Simulation summary

DFT-LDA run on (11-20) rhombohedral HgPbS2 surface in No. 160, 8.2 Å thick (remark: doubtful: it includes the strain energy of another functional's geometry) finished: surface energy σ = 0.3 J m-2
revPBE run on cubic CoMoSi in No. 216 (remark: doubtful) finished: near-Fermi-level density of states (DOS, window half-width ≈ 0.4 eV) = 1.087 states/eV per atom, spin polarisation of the electronic states near the Fermi level = 15.20 %